At the DFT-PBEsol level, Bi2Sn3Sb6 in R3m shows a frequency of the lowest Γ-point optical mode (negative values denote imaginary frequencies) of 27.11 1/cm.
According to HSE06+D3(BJ), Mo2S5TeW in P3m1 (ε_biax = +1% in the (0001) plane) has a strain energy of 3.116 meV per atom and an avg. in-plane stress (+ = tension) of 2.915 GPa.
According to BEEF-vdW, Cu8NiPt3 in P-3m1 has an average DOS within approximately ±0.4 eV of the Fermi level of 0.462 states/eV per atom.
According to DFT (r2SCAN), Ta2NbWRu2 in Cmmm (at 15 GPa) has a largest Ta–ligand distance in the first coordination shell of 2.699 angstrom and a change in cell volume of -5.038 %.
According to hybrid DFT (HSE06), AlLi2O4Y in I-42m has a calculated min. direct gap of 7.109 eV.
According to DFT (LDA), MoNi3 in Pmmm has a calculated band gap Eg of 0.0 eV.
At the r2SCAN+rVV10 level, NiSnZr4 in I422 shows a formation energy of -0.3 eV/atom.
At the DFT-PBEsol level, As7P5Ru3 in P1 (uniaxial strain ε = +2% along [010]) (remark: doubtful) shows a low-frequency dielectric constant of 26.
According to rVV10, Ag2InGa in P4/mmm (remark: doubtful: it relaxed to a cell whose proportions differ from the given one's by over 8%) has a volume per atom of 20 Å³/atom.
At the DFT (r2SCAN) level, LuTe in P-6m2 shows a calculated band gap Eg of 0.0 eV.
According to DFT-PBEsol, O2S4SrTa2 in C2 has an ε∞ (isotropic average) of 7.322 and an orientationally averaged refractive index in the long-wavelength limit of 2.706.
At the hybrid DFT (HSE06) level, AgCl6RbSn in P312 shows a formation energy of -1.2 eV/atom.
According to rMS-RPBEl, NbMoCN in R3m has a volume per atom of 11 Å³/atom.
At the DFT (r2SCAN) level, AgAuLi2S4Sn in I222 shows a density of 4.763 g/cc, an average distance from each atom to its closest neighbor of 2.489 angstrom, a unit-cell parameter a of 5.993 angstrom, a b of 6.280 angstrom, a c-axis length of 10.48 angstrom and an average distance from the Sn site to its 4 nearest neighbors of 2.418 angstrom.
At the r2SCAN+D3(BJ)-ATM level, Ba2BiNbO6 in R-3 (ε_biax = -2% in the (0001) plane) shows a frequency of the lowest Γ-point optical mode (negative values denote imaginary frequencies) of -63.96 1/cm, an ε∞ (isotropic average) of 5.448, an orientationally averaged refractive index in the long-wavelength limit of 2.334 and a birefringence (ne − no) of -0.004.
At the HSEsol level, AlCsSe2 in C2/c shows a calculated min. direct gap of 3.665 eV.